| Compound | Symmetry | Case | Method | Remark | Result |
|---|---|---|---|---|---|
| monoclinic ordered Cd0.5Hg0.25Zn0.25Te | Cm | - | PET-OMat-S (machine-learned potential) | - | average volume per atom 35 Å³ per atom |
| tetragonal Ta4NiCo | I422 | under uniaxial strain of +0.5% in the [001] direction | SevenNet-l3i5 (machine-learned potential) | - | average volume per atom 16 Å³ per atom |
| hexagonal Sc2TiZn6 | P6/mmm | - | DFT (r2SCAN) | - | formation energy -0.3 eV per atom |
| Sc2Se2S | Immm | - | DFT (r2SCAN) | - | average high-frequency dielectric constant 8.364; polarization-averaged long-wavelength refractive index 2.892 |
| cubic ordered Zn0.25Hg0.75S | P-43m | - | DFT (r2SCAN) | - | isotropic average of the lattice thermal conductivity tensor at room temperature 0.864 W/m·K; Tr(κ_L)/3 at room temperature with zero isotopic mass variance 0.869 W/m·K |
| rhombohedral Lu6WS12 | R-3 | - | DFT (r2SCAN) | - | average volume per atom 22 Å³ per atom |
| trigonal Sn2TiS2Se4 | P-3m1 | (0001) plane strained biaxially by -1.5% | rVV10 | without LO-TO splitting | ω_max(Γ) 289 cm-1 |
| LaLu2Zn | P4mm | - | rev-vdW-DF2 | doubtful: it includes the strain energy of another functional's geometry | formation energy -0.1 eV per atom |